Simulation summary

| Compound | Case | Theory | Remark | Transition-state energy (relative to the separated reactants) [eV] | Activation barrier (from the adsorbed state) [eV] |
|---|---|---|---|---|---|
| amorphous SiO₂ surface with an OH density of 4.1 nm⁻² | reaction [C11H19O2]* + Mo(CO)6 → [C11H19O2]Mo(CO)5* + CO at a full inhibitor layer of 2,2,6,6-tetramethyl-3,5-heptanedione (enol) (bound by Hthd + OH* → C11H19O2* + H2O; 1.4 per nm²), less one molecule per cell,, slab cell with a surface area of 1.45 nm² | r2SCAN+rVV10 | not checked against measurements; from a constrained structure, not a true saddle; one patch of a glass that a learned potential made; the slab has a lower form | 1.84 | 2.68 |